DFT results

1. InCrVF₆ (space group P312, trigonal): r2SCAN+U mass-specific isochoric heat capacity at 298 K 0.572 J/(g K)
2. PtIn (space group C2/m, monoclinic), temp. 300 K: r2SCAN frequency below which phonons contribute 50% of κ_L 33 cm^-1, frequency below which phonons contribute 90% of κ_L 82 cm^-1
3. MgP4 (space group P21/c): HSE06 + SOC intrinsic carrier concentration at 600 K 5.1e+14 cm⁻³, intrinsic carrier concentration at 900 K 5.5e+16 cm⁻³
4. Cu₂ZnGeTe₂S₂ (space group Fmm2, orthorhombic), temp. 300 K: r2SCAN ω at 50% κ_ph accumulation (100 nm grains) 46 cm^-1, ω at 90% κ_ph accumulation (100 nm grains) 83 cm^-1
5. tantalum triselenide (space group P2₁/m, monoclinic): HSE06 + SOC 300 K undoped thermopower along the axis of third-highest σ 121 μV K⁻¹, 600 K undoped thermopower along the axis of third-highest σ 134 μV K⁻¹, 900 K undoped thermopower along the axis of third-highest σ 104 μV K⁻¹
6. low-temperature Ru₂Ge₃: r2SCAN average ħω_LO 25 meV
7. AlGeTe3 (space group P-31m), at 600 K: r2SCAN+rVV10 κ_L 1.8 W m⁻¹ K⁻¹, monoisotopic lattice thermal conductivity 1.8 W m⁻¹ K⁻¹, κ_L at 100 nm grain size 1.4 W m⁻¹ K⁻¹, lattice heat diffusivity 1.3 mm²/s, isochoric heat capacity Cv 1.37 MJ/(m³ K), anharmonic phonon line width in % of frequency (heat-capacity-weighted average) 5.8
8. Mg₃Ta₂Al₁₈ (space group Fd3̄m, cubic): r2SCAN maximum phonon frequency 427 cm^-1, arithmetic mean of the phonon frequencies 223 cm^-1, first-moment Debye temperature 427 K, maximum phonon gap width Δω_max 27 cm^-1, phonon zero-point energy E_ZP 41.4 meV/atom, mass-specific isochoric heat capacity at 298 K 0.561 J/(g K)
9. Pt₃Si (space group C2/m, monoclinic): r2SCAN ħω_p 2.3 eV, r.m.s. band velocity at the Fermi level 0.45 ×10⁶ m/s, D(E_F) including both spins 0.15 per eV per atom, dimensionless electron–phonon coupling (EPC) strength λ 0.13, transport electron-phonon coupling constant 0.13, median phonon energy weighted by α_tr²F(ω)/ω 11 meV
10. lanthanum scandium borate (space group C2/c, monoclinic), temp. 300 K: r2SCAN ω at 50% κ_ph accumulation (100 nm grains) 103 cm^-1, ω at 90% κ_ph accumulation (100 nm grains) 291 cm^-1
11. K2SiP2 (space group Ibam), electrons: r2SCAN + SOC thermopower at 300 K for a doping level of 1e+18 cm⁻³ -530 μV K⁻¹, thermopower at 300 K for a doping level of 1e+19 cm⁻³ -333 μV K⁻¹, thermopower at 300 K for a doping level of 1e+20 cm⁻³ -152 μV K⁻¹, thermopower at 300 K for a doping level of 1e+21 cm⁻³ -49 μV K⁻¹
12. RuIrF₆ (space group R3̄, rhombohedral): r2SCAN maximum phonon frequency 599 cm^-1, ω_LO,max at Γ 599 cm^-1, arithmetic mean of the phonon frequencies 318 cm^-1, first-moment Debye temperature 611 K, maximum phonon gap width Δω_max 33 cm^-1, phonon zero-point energy E_ZP 59.2 meV/atom
13. BaSrAgBi (space group F4̄3m, cubic): r2SCAN+rVV10 and r2SCAN (remark: signs depend on the cell's orientation) piezoelectric strain tensor component d14 2.7 pC/N
14. MgAs₂Te₄ (space group R3̄m, rhombohedral): r2SCAN+rVV10 and r2SCAN α_h 0.886, polaron binding energy E_p (holes) 17 meV, m* (hole polaron) 0.90 mₑ, average ħω_LO 20 meV
15. Cu4ZrS4 (space group I-42m): r2SCAN maximum longitudinal piezoelectric modulus e 0.09 C/m2, max. longitudinal piezo coefficient d 1.1 pC/N, largest piezoelectric shear constant d 3.3 pC/N, absolute value of the hydrostatic piezoelectric charge coefficient 0.0 pC/N, maximum longitudinal g coefficient 12.3 mV m/N, max. coupling kt² 0.1 %
16. Li₂SeO₄·H₂O (space group P2₁, monoclinic): r2SCAN phonon frequency ω of the mode with the highest Raman intensity 850 cm^-1, strongest Raman peak area as % of total spectral area 30, Raman scattering efficiency S of the strongest mode 82 ×10⁻⁹ per cm per sr, total Raman scattering efficiency 280 ×10⁻⁹ per cm per sr, average electronic permittivity ε_el 2.35
17. Sr₃Cu₂O₅ (space group Immm, orthorhombic): r2SCAN single-axis rms displacement u_rms (Sr, 0 K) 0.038 Å, single-axis rms displacement u_rms (Cu, 0 K) 0.039 Å, single-axis rms displacement u_rms (O, 0 K) 0.058 Å
18. BeCdSi₂P₄ (space group I4̄, tetragonal), temp. 300 K: r2SCAN median mean free path of heat-carrying phonons 230 nm, median speed of heat-carrying phonons 3.2 km/s, median lifetime of heat-carrying phonons 72 ps
19. hexagonal delafossite silver iron oxide, temp. 600 K: r2SCAN+U κ_L 8.9 W m⁻¹ K⁻¹, monoisotopic lattice thermal conductivity 9.0 W m⁻¹ K⁻¹, κ_L at 100 nm grain size 6.7 W m⁻¹ K⁻¹, lattice heat diffusivity 2.9 mm²/s, isochoric heat capacity Cv 3.13 MJ/(m³ K), anharmonic phonon line width in % of frequency (heat-capacity-weighted average) 4.3
20. Ba2MoO3F4 (space group Cc): r2SCAN (remark: signs depend on the cell's orientation) ionic contribution to the electro-optic coefficient r33 11.7 pm/V, ionic contribution to the electro-optic coefficient r31 -9.34 pm/V, ionic contribution to the electro-optic coefficient r51 6.95 pm/V, ionic contribution to the electro-optic coefficient r53 -6.05 pm/V, ionic contribution to the electro-optic coefficient r23 4.27 pm/V, ionic contribution to the electro-optic coefficient r21 -4.25 pm/V
21. Er₃BeCrS₇ (space group P6₃, hexagonal), temp. 300 K: r2SCAN κ-weighted median phonon group velocity for transport along the least conductive direction 1.6 km/s, median relaxation time τ of the heat carriers in the most thermally resistive direction 11 ps
22. Rb₂LiVO₄ (space group Cmc2₁, orthorhombic): r2SCAN refractive index n_a (E ∥ a) 1.667, n (E ∥ b) 1.648, n (E ∥ c) 1.674
23. osmium digermanide (space group C2/m, monoclinic), p-type carriers: HSE06 + SOC thermopower at 900 K for a doping level of 1e+18 cm⁻³ 77 μV K⁻¹, thermopower at 900 K for a doping level of 1e+19 cm⁻³ 98 μV K⁻¹, thermopower at 900 K for a doping level of 1e+20 cm⁻³ 204 μV K⁻¹, thermopower at 900 K for a doping level of 1e+21 cm⁻³ 109 μV K⁻¹
24. RuAsP (space group Pmn2₁, orthorhombic): r2SCAN (remark: signs depend on the cell's orientation) nonlinear optical coefficient d33 62.1 pm/V, nonlinear optical coefficient d31 43.0 pm/V, nonlinear optical coefficient d32 15.0 pm/V
25. Mg2CdSeS2 (space group Cmc21): r2SCAN (remark: signs depend on the cell's orientation) nonlinear optical coefficient d33 4.47 pm/V, nonlinear optical coefficient d32 -2.71 pm/V, nonlinear optical coefficient d31 -2.41 pm/V
26. CaInF₃ (space group R3m, rhombohedral): r2SCAN (remark: without LO-TO splitting) maximum zone-center phonon frequency (no LO-TO splitting) 370 cm^-1
27. Na₈SnSi₆O₁₈ (space group R3̄m, rhombohedral), p-type carriers: HSE06 + SOC (remark: The holes are so heavy that they may hop rather than move in bands, which the calculation assumes) highest power factor normalised by the relaxation time at 300 K 11 ×10¹⁰ W/(m K² s), highest power factor normalised by the relaxation time at 600 K 12 ×10¹⁰ W/(m K² s), highest power factor normalised by the relaxation time at 900 K 11 ×10¹⁰ W/(m K² s)
28. NaSn(C₂O₄)F·H₂O (space group P1̄, triclinic), p-type carriers: r2SCAN + SOC thermopower at 900 K for a doping level of 1e+18 cm⁻³ 730 μV K⁻¹, thermopower at 900 K for a doping level of 1e+19 cm⁻³ 531 μV K⁻¹, thermopower at 900 K for a doping level of 1e+20 cm⁻³ 333 μV K⁻¹, thermopower at 900 K for a doping level of 1e+21 cm⁻³ 136 μV K⁻¹
29. Ba₃PtS₂ (space group Immm, orthorhombic): r2SCAN and r2SCAN+rVV10 frequency of the highest polar LO mode 242 cm^-1
30. MgGeP2 (space group P-4m2), at 600 K: r2SCAN κ_L 14 W m⁻¹ K⁻¹, monoisotopic lattice thermal conductivity 14 W m⁻¹ K⁻¹, κ_L at 100 nm grain size 8.4 W m⁻¹ K⁻¹, lattice heat diffusivity 7.5 mm²/s, isochoric heat capacity Cv 1.82 MJ/(m³ K), anharmonic phonon line width in % of frequency (heat-capacity-weighted average) 1.6
31. YBiSe₃ (space group P2₁/m, monoclinic), temp. 600 K: r2SCAN+rVV10 κ_ph ∥ a 0.68 W m⁻¹ K⁻¹, b-direction phonon thermal conductivity k_ph 1.3 W m⁻¹ K⁻¹, LTC along the c-axis 0.65 W m⁻¹ K⁻¹
32. Sr₃In₂F₁₂ (space group P4/mbm, tetragonal): r2SCAN static dielectric constant κ 13